First-principles data

* P2Se (space group P21/m), at 300 K: r2SCAN+rVV10 median mean free path of heat carriers 38 nm, median group velocity of heat-carrying phonons 2.5 km s⁻¹, median relaxation time of heat-carrying phonons 13 ps
* ZnIn2Te2S2 (space group P1, triclinic), at 600 K: r2SCAN+rVV10 median mean free path of heat carriers 50 nm, median group velocity of heat-carrying phonons 1.9 km s⁻¹, median relaxation time of heat-carrying phonons 23 ps
* Ca5MnP4 (space group Cm, monoclinic), at 300 K: r2SCAN median mean free path of heat carriers 21 nm, median group velocity of heat-carrying phonons 3.1 km s⁻¹, median relaxation time of heat-carrying phonons 5.6 ps
* LaY3Sc4O12 (space group Pm, monoclinic), at 300 K: r2SCAN median mean free path of heat carriers 32 nm, median group velocity of heat-carrying phonons 3.7 km s⁻¹, median relaxation time of heat-carrying phonons 8.0 ps